formula; method; calculated band gap in the presence of spin-orbit coupling [eV]; experiment
γ2-AuZn3; DFT (r2SCAN); 0.00; band gap = 0 eV (primitive cubic, a metal, no gap)